Simulation summary

[HSE06 on r²SCAN geometries] low-density amorphous InGaZnO4 (5.24 g/cm³), In atom (bonded to 4 O; to 5 O without the defect; 2.50 Å from the defect) at an O vacancy (charge 0; the missing O was bonded to 2 In and 1 Zn; nearest metals In at 1.8 Å, Zn at 2.1 Å, In at 2.5 Å, Ga at 3.1 Å and Ga at 3.6 Å) (remark: such values missed their lab check, which had only other elements; a learned potential made the glass): ¹¹⁵In quadrupolar coupling constant C_Q = -288 MHz